Computed values

According to r2SCAN meta-GGA, oxygen vacancy (V_O) in the vicinity of the Al2O3/In0.5Ga0.5As(110) interface (0.3 Å into the amorphous Al2O3 from interface 1, the upper (110) face of In0.5Ga0.5As against Al2O3, at a site bonded to 2 Al + 1 Ga) (remark: one site in one model; shallow levels aren't counted; includes a wider rearrangement of the stack) has a charge state stable throughout the band gap of In0.5Ga0.5As of 0.00 e.